Simulation summary

r2SCAN gives a single Ag impurity in carbon-doped silicon oxide (SiCOH) with 25% CH₂ bridging (charge +1, Fermi level at the gap centre, ⟨lowest-energy site⟩ averaged over the simulation cells) (remark: not checked against measurements; the glass is a bond-switching model) a solution energy relative to bulk Ag of 2.22 eV and a formation energy with μ_Ag set to the energy of an isolated Ag atom of -0.65 eV.
optB86b-vdW on r2SCAN geometries gives Na incorporated on the Si sublattice in Ni₃Si (space group Pm-3m, no. 221) (chemical potentials bounded by the elemental phases or spontaneous vacancy formation, competing compounds not considered) (remark: not checked against measurements) a defect formation energy of dissolved Na, Ni-rich chemical potentials, bulk Na reference of 2.09 eV and a defect formation energy of dissolved Na, Si-rich chemical potentials, bulk Na reference of 3.90 eV.